DFT results

| formula | space group | method | remark | lowest optical phonon at the zone centre (negative if imaginary) [cm⁻¹] |
|---|---|---|---|---|
| Na₂CdGeO₄ | I4̄ | GGA-PBEsol | - | 123.6 |
| TiRh₆Al₅ | Cmmm | PET-MAD-S 1.6 (machine-learned potential) | - | 125.3 |
| PtNi₂CuAl₂ | P4mm | MACE-MPA-0 (machine-learned potential) | - | 103.0 |
| CoPtNi2 | I-4m2 | GGA-PBEsol | - | 156.8 |
| Pd5CuGa6 | Cmmm | PET-OMat-S (machine-learned potential) | - | -26.84 |
| InBiTe₂ | R3m | GGA-PBEsol | - | 48.19 |
| Co₃Pt₂NiSi₃ | P3m1 | r²SCAN | - | 83.73 |
| SrLa₂Ag | P4mm | PET-OMAD-S (machine-learned potential) | doubtful: it relaxed to a cell whose proportions differ from the given one's by over 8% | 22.52 |
| MoCoGe₄ | Pmc2₁ | PET-OMat-S (machine-learned potential) | - | 48.48 |
| Co₂AlSi | P4/mmm | PET-OMat-S (machine-learned potential) | - | 153.7 |
| Hf₄ZrC₂N₃ | C2/m | GGA-PBEsol | - | 119.4 |
| Ba₂LaAg₆ | P6/mmm | MACE-MPA-0 (machine-learned potential) | - | 47.58 |
| Zr5Zn4Ga | P4/mmm | GGA-PBEsol | - | 57.76 |
| Ti₃MoCu₂ | P4/mmm | EAM (force field) | doubtful: it relaxed to a cell whose proportions differ from the given one's by over 8% | 113.1 |
| Cu₂InSn | Pmmn | SevenNet-0 (machine-learned potential) | - | 22.62 |
| HgSnBi₂ | R3̄m | PET-OMat-S (machine-learned potential) | doubtful: it relaxed to a cell whose proportions differ from the given one's by over 8% | 43.62 |
| TaAu₅ | Amm2 | r²SCAN | - | 32.79 |
| ordered Cd₀.₆Zn₀.₄Se₀.₂Te₀.₈ | Imm2 | GGA-PBEsol | - | 29.92 |
| CaSc₄Zn₅ | P4/mmm | PET-OMat-S (machine-learned potential) | - | 58.63 |
| Zr₄Zn₂S | C2/m | PET-OMat-S (machine-learned potential) | - | 101.5 |
| TiV₅ | Cmmm | GGA-PBEsol | - | 105.9 |
| BaGa₂Si₂ | Cmcm | MACE-MPA-0 (machine-learned potential) | - | 61.97 |
| Hf₄Se | I4̄2d | GGA-PBEsol | - | 75.15 |
| Mg₅Pt₂ | C2/c | SevenNet-l3i5 (machine-learned potential) | - | 43.19 |
| Fe₂PtAl₃ | P4/mmm | GGA-PBEsol | - | 109.8 |
| LaPtPdAl₂ | P4/nmm | PET-MAD-S 1.6 (machine-learned potential) | - | 47.29 |
| MgLaPd₂Zn | I4̄m2 | GGA-PBEsol | - | 86.29 |
| LaZrNbN₃ | P2₁/m | PET-OMAD-S (machine-learned potential) | - | 115.0 |
| Hf₅Fe₄Cu | P4/mmm | PET-OMat-S (machine-learned potential) | - | 40.58 |
| Ta2W2C3Si | C2/m | GGA-PBEsol | - | -48.44 |
| Pd₅Au₂Sb | I4/mmm | GGA-PBEsol | - | 87.44 |
| WSnS₄ | Cm | rVV10 | - | 44.99 |